Simulation summary

TaVO5 in P2_1/m, (010) face, 7.4 Å thick film / DFT-HSE06 / calculated band gap: 3.09 eV
rock-salt lead selenide, (001) face, 15.5 Å thick film / WC / ionization energy: 4.60 eV
In2NAs in P3m1, (11-20) face, 7.7 Å thick film / DFT-r2SCAN / surface energy: 0.28 J/m²
TiGeO4 in P-42_1m / DFT-PBEsol / volume: 9.9 Å³ per atom
TiNb2TaC4 in P2/m, substitutional Sc on the Ta site, 1 of 4 replaced / DFT-r2SCAN / density of states within about 0.4 eV of the Fermi level: 0.308 states/eV per atom
Ga3AsSb2 in P3m1, (11-20) surface, 8.5 Å film / DFT-PBEsol / electron affinity: 4.01 eV
Ba2CaReS6 in I4/m / DFT-PBEsol / lattice constant a: 6.863 Å / lattice constant c: 10.18 Å / density: 4.804 g/cm³ / mean distance to the nearest neighbour: 2.539 Å / mean distance from Ba to its 8 nearest neighbours: 3.295 Å
copper (Cu) in Fm-3m, substitutional Pb dopant, 1 of 27 replaced / LDA (VWN) / density of states within about 0.4 eV of the Fermi level: 0.307 states/eV per atom